DFT (r2SCAN) predicts that monoclinic KLi2TaSi4O12 (C2, #5) has a D_calc of 3.80 g/cc and a cohesive energy (E_coh) of 6.15 eV atom⁻¹.
When Ga2S3 (Cc) is measured, the density is 3.65 g/cm³ (298 K) and the cohesive energy is 3.92 eV per atom (heats of formation). DFT (r2SCAN) predicts that tetragonal Ga2S3 (I4cm, #108) has a D_calc of 3.21 g/cc, a decomposition energy ΔE_d (compound minus competing phases) of 53 meV atom⁻¹ and a cohesive energy (E_coh) of 3.67 eV atom⁻¹.
DFT (r2SCAN) gives trirutile-type Al2TeO6 a D_calc of 5.32 g/cc, a decomposition energy ΔE_d (compound minus competing phases) of -128 meV atom⁻¹ and a cohesive energy (E_coh) of 5.32 eV atom⁻¹.
DFT (r2SCAN) gives cubic Zn3Si7P6 (I-43m, #217) a D_calc of 3.11 g/cc, a decomposition energy ΔE_d (compound minus competing phases) of 15 meV atom⁻¹ and a cohesive energy (E_coh) of 3.88 eV atom⁻¹.
DFT (r2SCAN) predicts that Ag2HfO3 (P63/mcm) has a D_calc of 8.10 g/cc, a decomposition energy ΔE_d (compound minus competing phases) of 48 meV atom⁻¹ and a cohesive energy (E_coh) of 5.36 eV atom⁻¹.
r2SCAN+U predicts that monoclinic WAs2O7 (P21, #4) has a D_calc of 4.83 g/cc and a decomposition energy ΔE_d (compound minus competing phases) of 3 meV atom⁻¹.
As measured, Sb2Te3 (R-3m) has a density of 6.29 g/cm³ (solid at its melting point). r2SCAN+D4 predicts that Sb2Te3 (Pmma) has a D_calc of 6.16 g/cc and a Fermi-level density of states of 0.168 per eV per atom.
DFT (r2SCAN) gives NaSr3AlSb2Se2 (P2/m) a D_calc of 4.30 g/cc, a decomposition energy ΔE_d (compound minus competing phases) of 44 meV atom⁻¹ and a cohesive energy (E_coh) of 3.68 eV atom⁻¹.